crystal  space group  system  method  remark  theoretical VBM–CBM gap [eV]
Ag2HgGeSe2Te2  Fmm2  (110) surface, 12.3 Å film  HSE06  doubtful: the cells may differ in a second way, such as a distortion that only some of them made, so their differences needn't come from the stated change  1.29